DFT results

Crystal	Space group	System	Method	Remark	EA [eV]
(010)-oriented Zr$_2$NiS$_4$ surface	Cm, monoclinic	3.6 Å film	DFT-LDA	-	4.55
Mo$_2$STe$_3$	-	sheet	HSE12	doubtful	4.04
(100)-oriented ScCuOS surface	P4/nmm, tetragonal	7.2 Å film	r2SCAN meta-GGA	doubtful: the cells may differ in a second way, such as a distortion that only some of them made, so their differences needn't come from the stated change	2.31
(010)-oriented SrLaAuSTe$_2$ surface	Cmcm, orthorhombic	7.2 Å film	HISS+SOC	-	2.85
(001)-oriented ZrSnO$_4$ surface	C2/c, monoclinic	5.7 Å film	HISS	-	2.95
TiSnPt2Se8	Cm	sheet, 3 layers	rVV10	doubtful: the reference from which the result counts may be unsound	5.19
(11$\bar{2}$0)-oriented MgCuP surface	P6$_3$mc, hexagonal	11.8 Å film	HSE06 hybrid DFT	-	2.69
(11$\bar{2}$0)-oriented SrMg$_2$F$_6$ surface	P$\bar{3}$1m, trigonal	10.5 Å film	DFT (PBEsol)	-	2.22
CuNbO3	P-1	(010) surface, 9.0 Å film	r²SCAN+D3(BJ)-ATM	-	4.01
HfSnS$_4$	P2$_1$/m, monoclinic	sheet, 1 layer	HSE06+D3	-	4.98
(001)-oriented Sr$_3$SiO surface	Pnma, orthorhombic	10.6 Å film	r²SCAN+D4	-	1.61
Cs2TeI4	I4/mmm	(101) surface, 19.3 Å film	r2SCAN meta-GGA	-	3.29
(11$\bar{2}$0)-oriented SrZnOTe surface	P6$_3$mc, hexagonal	10.4 Å film	r²SCAN+D4	-	1.96
SrS	-	(001) film, about 15 Å thick, with Zn for the outermost Sr	LAK	-	6.04
(001)-oriented Rb$_2$ZrCl$_2$I$_4$ surface	C2/m, monoclinic	6.4 Å film	HSE06 hybrid DFT	-	3.53
(100)-oriented KLiMgO$_2$ surface	C2/m, monoclinic	9.3 Å film	HSE06 hybrid DFT	-	1.26